Computed values

Q: What does DFT-HSE06 give for a neutral Ge-on-Rh antisite in La$_5$Rh$_2$Ge (Fmmm) (32-atom supercell, elemental reference states) (remark: doubtful: it includes the strain energy of another functional's geometry)?
A: The formation energy is -0.4 eV.

Task: estimate the DFT-PBEsol result for a neutral Te monovacancy in AuBi$_2$Te (R$\bar{3}$m) (28-atom supercell, elemental reference states) (remark: doubtful).
Answer: formation energy 0.7 eV

Q: What does DFT-HSE06 give for a neutral Pd monovacancy in MgLa$_2$Pd$_2$ (P4/mbm) (30-atom supercell, elemental reference states) (remark: doubtful: it includes the strain energy of another functional's geometry)?
A: The formation energy is 2.0 eV.

Task: estimate the DFT-PBEsol result for a neutral O interstitial in CrAu5 (Cmmm) (24-atom cell, Au-rich).
Answer: formation energy 0.9 eV

Task: estimate the DFT-r2SCAN result for a neutral In vacancy in ScCo2In (P4/mmm) (32-atom cell, from the pure elements).
Answer: formation energy 3.6 eV

Task: estimate the DFT-HSE06 result for a neutral Al monovacancy (13-fold site) in TiCo$_2$Al$_5$ (I4/mmm) (32-atom supercell, elemental reference states) (remark: doubtful: it includes the strain energy of another functional's geometry).
Answer: formation energy 3.5 eV

Task: estimate the N12 result for a neutral Ni-on-Nb antisite (site 2 of 2) in Nb$_3$Ni$_5$Sb$_5$ (C2) (26-atom supercell, elemental reference states) (remark: doubtful: it includes the strain energy of another functional's geometry).
Answer: formation energy 2.2 eV

Task: estimate the DFT-r2SCAN result for a neutral Pd vacancy (site 2 of 5) in MgPd14In (P4/mmm) (32-atom cell, from the pure elements).
Answer: formation energy 1.2 eV

Task: estimate the DFT-PBEsol result for a neutral Rh monovacancy in Nb$_2$RhAl$_3$ (P6$_3$/mmc) (36-atom supercell, elemental reference states).
Answer: formation energy 3.1 eV

Task: estimate the DFT-r2SCAN result for a neutral Au vacancy in BaAu2AgGa (I-4m2) (25-atom cell, from the pure elements).
Answer: formation energy 0.7 eV

Task: estimate the PET-OMat-S (machine-learned potential) result for a neutral Ba monovacancy (next to 2 Ag and 1 Rh) in Ba$_8$RhPtAg$_2$ (P2/m) (24-atom supercell, elemental reference states).
Answer: formation energy 1.6 eV

Task: estimate the r²SCAN+D4 result for a neutral S vacancy (6-fold site) in Bi2Sb2S3 (R-3m) (28-atom cell, from the pure elements).
Answer: formation energy 2.4 eV

Task: estimate the MS0 result for a neutral Cs monovacancy in Cs$_2$BiF$_6$ (P$\bar{3}$m1) (27-atom supercell, elemental reference states) (remark: doubtful: it includes the strain energy of another functional's geometry).
Answer: formation energy 5.0 eV

Q: What does PET-OMat-S (machine-learned potential) give for a neutral Hf monovacancy (site 1 of 2) in Hf$_4$Nb$_2$Al$_3$C$_3$ (C2/c) (24-atom supercell, elemental reference states)?
A: The formation energy is 4.7 eV.

Task: estimate the DFT-PBEsol result for a neutral Co vacancy (site 3 of 3) in TaMoCo5Al (Amm2) (32-atom cell, from the pure elements).
Answer: formation energy 1.2 eV

Q: What does DFT-HSE06 give for the neutral As self-interstitial in Bi$_4$As$_3$ (R$\bar{3}$m) (supercell size: 28 atoms, chemical potential limit: Bi-rich) (remark: doubtful: it includes the strain energy of another functional's geometry)?
A: The formation energy is 0.3 eV.

Task: estimate the DFT-r2SCAN result for a neutral Ag monovacancy (site 3 of 7) in AuAg$_{14}$Zn (Amm2) (32-atom supercell, elemental reference states).
Answer: formation energy 0.7 eV

Task: estimate the SOGGA result for a neutral As monovacancy (site 2 of 4) in In$_5$Ga$_2$As$_7$ (I$\bar{4}$m2) (28-atom supercell, elemental reference states) (remark: doubtful: it includes the strain energy of another functional's geometry).
Answer: formation energy 2.4 eV

Task: estimate the DFT-r2SCAN result for a neutral Fe monovacancy in FeAl$_2$ (Fddd) (supercell size: 48 atoms, chemical potential limit: Fe-rich).
Answer: formation energy 2.0 eV

Q: What does DFT-r2SCAN give for a neutral Se-on-S antisite (site 1 of 2) in Zn$_6$S$_5$Se (P31m) (36-atom supercell, elemental reference states)?
A: The formation energy is 0.4 eV.

Task: estimate the DFT-PBEsol result for a neutral Ni vacancy defect (VNi) in orthorhombic AlIrNiY₂ (Imm2, orthorhombic) (30-atom cell, from the pure elements).
Answer: formation energy 1.7 eV

Q: What does r²SCAN+SOC give for a neutral Sr vacancy (next to 4 Ga and 3 Zn) in Sr4Zn3Ga (Pmm2) (32-atom cell, from the pure elements) (remark: doubtful: it includes the strain energy of another functional's geometry)?
A: The formation energy is 1.9 eV.

Q: What does DFT-HSE06 give for a neutral Pt monovacancy (next to 11 Pt and 1 Sb) in Pt$_8$Sb (I4/mmm) (supercell size: 27 atoms, chemical potential limit: Sb-rich) (remark: doubtful: it includes the strain energy of another functional's geometry)?
A: The formation energy is 0.8 eV.

Q: What does SevenNet-l3i5 (machine-learned potential) give for a neutral Zn-on-Pd antisite (site 2 of 2) in ZrPd$_6$Zn (P4/mmm) (32-atom supercell, elemental reference states)?
A: The formation energy is -0.2 eV.

Q: What does DFT-HSE06 give for the neutral B self-interstitial in chromium diboride (P6$_3$/mmc) (supercell size: 48 atoms, chemical potential limit: Cr-rich) (remark: doubtful: it includes the strain energy of another functional's geometry)?
A: The formation energy is 1.9 eV.

Q: What does DFT-PBEsol give for a neutral interstitial N atom in TaNb$_7$ (I4/mmm) (supercell size: 32 atoms, chemical potential limit: Ta-rich)?
A: The formation energy is -2.6 eV.

Q: What does r²SCAN+D3(BJ)-ATM give for a neutral Cs monovacancy (9-fold site) in Cs$_3$IrF$_6$ (C2/m) (30-atom supercell, elemental reference states) (remark: doubtful: it includes the strain energy of another functional's geometry)?
A: The formation energy is 3.1 eV.

Q: What does DFT-r2SCAN give for a neutral Te vacancy (next to 3 Hg and 1 Zn) in HgZn2STe2 (P3m1) (24-atom cell, from the pure elements)?
A: The formation energy is 1.0 eV.

Q: What does DFT-HSE06 give for a neutral Co-on-Ti antisite (12-fold site) in Ti$_6$CoSe$_2$ (P31m) (27-atom supercell, elemental reference states) (remark: doubtful: it includes the strain energy of another functional's geometry)?
A: The formation energy is 2.1 eV.

Task: estimate the DFT-PBEsol result for the neutral Pd self-interstitial in YPd$_2$Sn (P6$_3$/mmc) (32-atom supercell, elemental reference states).
Answer: formation energy -0.2 eV

Task: estimate the DFT-r2SCAN result for a neutral Al monovacancy in Y$_2$PtAl (P4/mmm) (32-atom supercell, elemental reference states).
Answer: formation energy 1.1 eV

Q: What does r²SCAN+rVV10 give for a neutral interstitial H atom in Zr$_2$TiPdNi$_3$As$_4$ (P1) (33-atom supercell, elemental reference states)?
A: The formation energy is 0.6 eV.